r2SCAN+rVV10 run on initially clean α-Al₂O₃(11̄02) surface after adsorption of 8.2 HBr molecules per nm², periodic surface cell, 1.22 nm² in area (remark: a rebuilt layer, which a real surface needn't reach; from a provisional projection) finished: average ICOHP of uncleaved aluminum–oxygen back bonds before the surface is modified (raised surface Al with 2 added Br attached) = -6.09 eV, average ICOHP of the intact Al–O back bonds after modification for a lifted surface Al atom bonded to 2 added Br = -5.98 eV
r2SCAN+rVV10 run on initially clean m-ZrO₂(001) with 5.6 HCl/nm² adsorbed (rearranged structure), periodic surface cell, 1.07 nm² in area (remark: a rebuilt layer, which a real surface needn't reach; from a provisional projection) finished: initial-state average ICOHP of the back bonds to O left unbroken, for surface Zr that gains 1 added Cl neighbours = -4.79 eV, avg. ICOHP (Zr–O back bonds, intact), after modification, surface Zr bound to 1 added Cl = -4.50 eV
r2SCAN+rVV10 run on rearranged OH-terminated amorphous Ta₂O₅ after adsorption of 3.1 HCl/nm², periodic surface cell, 1.27 nm² in area (remark: from a provisional projection; one patch of a glass that a learned potential made; the starting surface has a lower form) finished: initial-state average ICOHP of the back bonds to O left unbroken, for surface Ta that gains 1 added Cl neighbours = -6.44 eV, avg. ICOHP (Ta–O back bonds, intact), after modification, surface Ta bound to 1 added Cl = -6.20 eV